Calculated properties

- PbHo2Te4 (space group No. 10), (001) slab: r2SCAN (remark: may be polar) surface energy 0.6 J/m²
- Cd3Al2Ge3O12 (space group Ia-3d), (100) surface: r2SCAN+rVV10 (remark: may be polar) surface energy 1.7 J/m²